{"formula": "a-InZnO (In:Zn = 1:1)", "case": "O atom (bonded to 1 In and 2 Zn; 2.88 Å from the defect) at interstitial H (charge +1; as a hydroxyl; nearest metals Zn at 2.5 Å, Zn at 2.5 Å, In at 2.8 Å, In at 2.9 Å and In at 3.1 Å)", "xc": "r2SCAN", "remark": "such values missed their lab check; a learned potential made the glass", "nuclear quadrupole coupling constant C_Q of ¹⁷O [MHz]": 4.38, "η_Q": 0.78}
{"formula": "gaseous B(OH2)", "case": "name: aquaboron", "xc": "CCSD(T)//ωB97X-D3(BJ)", "remark": "not checked against measurements; the neutral has a lower form", "first vertical ionization energy [eV]": 6.39, "AIE [eV]": 6.15, "AEA to a weakly bound anionic complex of fragments [eV]": 5.70}
{"formula": "bare TiN(100) surface", "case": "MoCl5 adsorbed on a full inhibitor layer of thiophene (bound by thiophene → C4H3S* + ½ H2; 3.9 per nm²), less one molecule per cell,, 1.78 nm² periodic slab model", "xc": "r2SCAN+rVV10", "remark": "not checked against measurements; its electronic state is in doubt", "molecular E_ads, negative for exothermic adsorption [eV]": -3.98}
{"formula": "gaseous GeF4(thf)", "case": "name: tetrafluoro(tetrahydrofuran)germanium", "xc": "ωB97M-V without VV10//ωB97X-D3(BJ)", "molecular dipole moment [D]": 6.90}
{"formula": "bare AlN(10-10) surface", "case": "surface Al atom (bonded to 3 N, and to O of the adsorbate; 0.1 Å above the adsorbate-free surface's top heavy atom) beside reacted EtOH (split into C2H5O (on Al) and H (on N)), θ = 1.08 nm⁻²", "xc": "PBEsol ΔSCF on r2SCAN+rVV10 geometries", "remark": "its lab check passed, but had no case like this; its calibration, in a metal, may not carry over; other products may be lower", "Al 2p3/2 BE (vs. E_vac of the adsorbate-free surface, one-point calibration to experiment) [eV]": 77.82}
{"formula": "(10-10) face of β-Si3N4, initially adsorbate-free, following HF uptake of 0.8 molecules/nm²", "case": "in-plane supercell area: 1.32 nm2", "xc": "HSE06//r2SCAN+rVV10", "remark": "a rebuilt layer, which a real surface needn't reach", "change in vacuum level on surface modification, aligned to the potential in the slab interior [eV]": -0.09}
{"formula": "amorphous InGaZnO_x (In/Ga/Zn molar ratio 4/2/3)", "case": "Ga atom (with a share of the trapped electrons; neighbours O at 1.86, 1.90 and 1.94 Å; nearest metal In at 2.76 Å; 3.07 Å from the defect) at interstitial H (charge -1; as a hydroxyl; nearest metals Zn at 2.7 Å, Ga at 2.7 Å, Zn at 2.7 Å, In at 2.8 Å and In at 3.0 Å)", "xc": "LAK ΔSCF on r2SCAN geometries", "remark": "not checked against measurements; a learned potential made the glass; metals trap two of the electrons, and in HSE06 such forms are almost never as stable as charge +1; includes a lasting rearrangement of the glass; without the cell's charged background, about 0.2 eV higher per unit of positive charge", "XPS chemical shift ΔE_b of the Ga 2p level relative to its mean in the defect-free film [eV]": -0.26}
{"formula": "dissociative ionization of gas-phase Si(O)H by electron impact to give SiH⁺ + O + 2e⁻", "xc": "CCSD(T)//ωB97X-D3(BJ)", "remark": "not checked against measurements", "thermochemical threshold at 0 K [eV]": 13.88}
{"formula": "bare amorphous HfO2 substrate", "case": "surface Hf atom (bonded to 7 O; 2.2 Å below the surface's top heavy atom; one of 2 alike)", "xc": "r2SCAN+rVV10", "remark": "one small patch, and a learned potential made the glass", "length of the shortest hafnium–oxygen bond [angstrom]": 1.97, "longest Hf–O bond [angstrom]": 2.46}
{"formula": "gas-phase reaction MoO2Br2 + cyclo[CH2SiH2CH2SiH2] → MoO2(CH2SiH2CH2SiH2Br)Br", "case": "second reactant: a molecular model of a carbosilane ring of two Si; surface modeled: a low-k organosilicate", "xc": "PW6B95-D3(BJ)//ωB97X-D3(BJ)", "remark": "not checked against measurements; the new group bends back onto the metal, which a surface may not allow", "ΔH_r(T = 298 K) [kJ/mol]": -66.9}
{"formula": "gaseous HfCp(OH)2", "case": "name: (cyclopentadienyl)dihydroxohafnium", "xc": "ωB97M-V without VV10//ωB97X-D3(BJ)", "remark": "not checked against measurements", "electronic contribution to the mean static polarizability [Å^3]": 15.6}
{"formula": "alpha-quartz silicon dioxide", "sg": "P3221", "case": "pair made of a carbon-on-oxygen substitution and a gallium-on-silicon substitution (C_O–Ga_Si), charge -1, spin 1, about C1 symmetry, nucleus: O with 2 Si at 1.60 to 1.63 Å, 2.79 Å from the atom with the most spin", "xc": "r2SCAN on HSE06 geometries", "oxygen-17 quadrupole coupling constant (QCC) [MHz]": -4.61, "∫(ρ↑ − ρ↓) dV over the atom's Voronoi cell [electrons]": 0.029}
{"formula": "aqueous cleavage of the B-N bond of B(OH)2-NHBH2 (a cluster model of boron nitride) by water", "case": "3 additional explicit water molecules, pure water, associative mechanism", "xc": "PBE0-D3(BJ)/SMD//B3LYP-D4", "remark": "this method missed its lab check; the change with temperature is unreliable; a lower path may exist", "log₁₀(k_TST/s⁻¹) per bond (pure H₂O, 80 °C)": -3.1, "log₁₀(k_TST/s⁻¹) per bond (pure H₂O, 160 °C)": -1.7}
{"formula": "4H-silicon carbide", "sg": "P63mc", "case": "pair made of an oxygen-on-carbon substitution and an oxygen-on-carbon substitution (O_C–O_C), 4H polytype, charge +1, spin 1/2, on the hexagonal site of C and the hexagonal site of C, about C1 symmetry, nucleus: Si with 3 C at 1.86 to 1.93 Å and 1 Si at 2.36 Å, 3.25 Å from the atom with the most spin", "xc": "HSE06", "remark": "this charge is never the stable one; the isotropic part lacks core polarization", "²⁹Si a_iso [MHz]": 32.8, "²⁹Si anisotropic hyperfine parameter b (with A∥ = a + 2b) [MHz]": 2.92}
{"formula": "CaCu4P2", "sg": "P42/mnm", "case": "DFT-r2SCAN optimised crystal structure", "xc": "HSE06 + Boltzmann transport with a constant relaxation time", "remark": "the same calculation in r2SCAN missed its lab check on Hall coefficients for a constant mean free path; so anisotropic that a polycrystal's value can lie far from the mean", "ordinary low-field Hall coefficient R_H for B ∥ a at 295 K (negative for electrons) [×10⁻¹⁰ m³/C]": 5.88, "weak-field ordinary Hall constant at 295 K for a c-axis field (positive if hole-like) [×10⁻¹⁰ m³/C]": -22.8, "ordinary R_H at 295 K (low-field limit, directional average, negative if electron-like) [×10⁻¹⁰ m³/C]": -3.67}
{"formula": "bare Rh(111)", "case": "surface Rh atom (bonded to 9 Rh, and to C of the adsorbate; level with the adsorbate-free surface's top heavy atom; one of 3 alike) beside reacted ZnMe2 (split into CH3Zn (on Rh) and CH3 (on Rh)), coverage 1.01 per nm²", "xc": "r2SCAN on r2SCAN+rVV10 geometries", "remark": "other products may be lower", "Q_Bader of Rh (ground state) [e]": 0.05, "net Bader charge of the core-ionized rhodium atom, core-hole charge included [e]": -0.07}